Simulation summary

## W7S30 [P1, no. 1]
HSE06+D3 results
volume: 21.7 Å³/atom

## PbSnP4N8 [Pc], Si on P's site
the study of a defect in DD-RSH-CAM (with r2SCAN+rVV10's lattice and size correction) results
defect's acceptor level by DD-RSH-CAM, above the valence-band top: 0.50 eV
defect's deepest level by DD-RSH-CAM, from the nearer band edge: 0.50 eV

## PbTe23S12O84 [P1, no. 1]
r2SCAN+rVV10 results
volume: 14.4 Å³/atom

## (105) Sc3GeSe2 surface [Immm, no. 71]
r2SCAN meta-GGA results
surface energy: 0.74 J/m2

## AlInK2Se4 [I-42m, no. 121]
r2SCAN+rVV10 results
density: 4.16 g/cm³
energy above competing phases: 14 meV/atom
cohesive energy: 3.59 eV/atom

## (110) SnCd15Ge8Si8P32 surface [P-4, no. 81]
r2SCAN meta-GGA results
remark: may be polar
surface energy: 0.69 J/m2

## (0001) C40 TaSi2 surface [P6_422, no. 181]
r2SCAN meta-GGA results
remark: on (0001), next to Si and Ta
energy of H2's fragments side by side in r2SCAN: -0.67 eV

## (001) AlSr3LiSb2Se2 surface [P2/m, no. 10]
r2SCAN+rVV10 results
surface energy: 0.63 J/m2

## Ta4Ca3O12F2 [R-3m, no. 166]
DD-r2SCANH with spin-orbit coupling results
calculated band gap: 6.02 eV

## Ca5Sn2As6 [C2/m]
HSE06 hybrid DFT results
calculated least direct gap: 1.54 eV
calculated band gap with spin-orbit coupling: 1.26 eV

## AlZrTe2 [P-3m1]
r2SCAN meta-GGA results
density: 5.73 g/cm³
energy above competing phases: 362 meV/atom
cohesive energy: 3.94 eV/atom
states at Fermi level: 0.42 per eV per atom

## Zn24S23 [Pm, no. 6]
DFT-LDA results
bulk modulus: 81 GPa

## (211) defect chalcopyrite Al2CdSe4 surface [I-4, no. 82]
r2SCAN+rVV10 results
surface energy: 0.69 J/m2

## Mg4Ca2AsP3 [P-3m1, no. 164]
r2SCAN+rVV10 results
volume: 21.8 Å³/atom

## In7Te10 [R32, no. 155]
r2SCAN+rVV10 results
shear modulus: 12 GPa
Young's modulus: 30 GPa

## Li2VO4H [P2_1, no. 4]
HSE06 hybrid DFT results
calculated least direct gap: 4.66 eV

## IrCa2As [Amm2, no. 38]
r2SCAN+rVV10 results
volume: 23.1 Å³/atom

## HfBaTe3 [Pnma, no. 62]
HSE06 hybrid DFT results
calculated least direct gap: 0.35 eV
calculated band gap with spin-orbit coupling: 0.20 eV

## BeB12H12 [R-3, no. 148]
r2SCAN+rVV10 results
hole self-trapping energy: 0.34 eV
depth of the self-trapped hole's level: 1.14 eV

## (100) In26WLiP26 surface [F-43m, no. 216]
r2SCAN+rVV10 results
remark: may be polar
surface energy: 1.06 J/m2

## Ca4Ta2O9 [P3c1]
r2SCAN meta-GGA results
density: 5.61 g/cm³
energy above competing phases: 27 meV/atom
cohesive energy: 6.64 eV/atom

## Zr6C2N [C2/m, no. 12]
r2SCAN meta-GGA results
shear modulus: 41 GPa
Young's modulus: 112 GPa

## Sr9Ti6O22 [P2/m, no. 10]
r2SCAN+U results
energy of formation: -3.23 eV/atom

## KNO3 [R-3m, no. 166]
r2SCAN+rVV10 results
net moment: 0.00 μB/atom